First-principles data

Crystal & System & Method & Remark & Average cation charge from Bader analysis in cation layer 7 [e] & Average cation charge from Bader analysis in cation layer 8 [e] \\
\hline
wurtzite Al$_{0.67}$Sc$_{0.33}$N(0001) capacitor with short-circuited Pt(111) electrodes & 8 cation planes thick, ordered alloy with zigzag chains of the rarer cation, fcc Pt strained to fit the film, abrupt single-domain model, polarized from bottom to top, with one N vacancy in the outermost layer at the bottom interface, one per 55 Å², neutral cell, planes counted from the interface that the polarization points away from & r²SCAN+rVV10 & not checked against measurements & 2.23 & 2.19 \\